Computed values

| formula | symmetry | functional | compression modulus [GPa] |
|---|---|---|---|
| Pd2PtSn | P4/mmm | MACE-MPA-0 (machine-learned potential) | 164 |